Calculated properties

Q: What does r²SCAN give for Rb2Tl2ZnF6 (C2/m, monoclinic)?
A: The formation energy is -2.42 eV per atom.